Computed values

[HSE06 with spin–orbit coupling] As1 P3 Si2 Zn2 (space group #5), p-type carriers: Seebeck coefficient at 900 K (doping 1e+18 per cm³) = 680 μV/K, Seebeck coefficient at 900 K (doping 1e+19 per cm³) = 482 μV/K, Seebeck coefficient at 900 K (doping 1e+20 per cm³) = 294 μV/K, Seebeck coefficient at 900 K (doping 1e+21 per cm³) = 136 μV/K
[HSE06 with spin–orbit coupling] Al2 Ru3 Si3 (space group #2), CB electrons: Seebeck coefficient at 300 K (doping 1e+18 per cm³) = -535 μV/K, Seebeck coefficient at 300 K (doping 1e+19 per cm³) = -340 μV/K, Seebeck coefficient at 300 K (doping 1e+20 per cm³) = -173 μV/K, Seebeck coefficient at 300 K (doping 1e+21 per cm³) = -94 μV/K
[r2SCAN+U] triple perovskite barium cobalt tantalate: highest phonon frequency = 823 cm-1, mean phonon frequency = 300 cm-1, Debye temperature of the mean phonon frequency = 576 K, widest phonon gap = 52 cm-1, zero point energy = 55.8 meV/atom, isochoric specific heat at 298 K = 0.313 J/(g K)
[r²SCAN] ZnGa2O4 (space group Imma): percent change of axes for 1 percent of volume (a) = 0.36, percent change of axes for 1 percent of volume (b) = 0.33, percent change of axes for 1 percent of volume (c) = 0.31
[r2SCAN+U] La2 O6 Ti1 V1 (space group #14), at T = 600 K: cubic forces at classical thermal displacements percent of harmonic = 21, four phonon percent of heat carrying phonons scattering = 7, tunnelling percent of conductivity = 23
[HSE06 with spin–orbit coupling] Ag2CdSnSe2S2 (space group Fmm2): undoped conductivity over relaxation time (a, 600 K) = 0.00072 ×10¹⁸ per Ω m s, undoped conductivity over relaxation time (a, 900 K) = 0.026 ×10¹⁸ per Ω m s, undoped conductivity over relaxation time (b, 600 K) = 0.00051 ×10¹⁸ per Ω m s, undoped conductivity over relaxation time (b, 900 K) = 0.020 ×10¹⁸ per Ω m s, undoped conductivity over relaxation time (c, 600 K) = 0.00051 ×10¹⁸ per Ω m s, undoped conductivity over relaxation time (c, 900 K) = 0.019 ×10¹⁸ per Ω m s
[r2SCAN with spin–orbit coupling] Hg3 S2 Te1 (space group #9), p-type carriers (remark: The undoped crystal's own electrons and holes change the coefficient by 10 μV/K or more up to 10¹⁹ per cm³ at 300 K, up to 10²⁰ at 600 K and up to 10²⁰ at 900 K, and the second set's often at heavier doping and lower temperature too. Those values, of which some even have their sign reversed, hang on the gap, and on giving electrons and holes the same relaxation time. r2SCAN usually makes a gap too narrow): Seebeck coefficient at 600 K (doping 1e+18 per cm³) = -54 μV/K, Seebeck coefficient at 600 K (doping 1e+19 per cm³) = 0 μV/K, Seebeck coefficient at 600 K (doping 1e+20 per cm³) = 183 μV/K, Seebeck coefficient at 600 K (doping 1e+21 per cm³) = 89 μV/K
[r2SCAN+rVV10] Mg4 S1 Se2 Te1 (space group #115): rms displacement at 298 K (Mg, c) = 0.128 Å, rms displacement at 298 K (Mg, perpendicular to c) = 0.123 Å, rms displacement at 298 K (Te, c) = 0.120 Å, rms displacement at 298 K (Te, perpendicular to c) = 0.124 Å, rms displacement at 298 K (Se, c) = 0.119 Å, rms displacement at 298 K (Se, perpendicular to c) = 0.113 Å